Compound	Space group	System	Theory	EA [eV]
Ga4AlAs5	I-4	(100) surface, 18.2 Å film	PBE0@PBE	3.1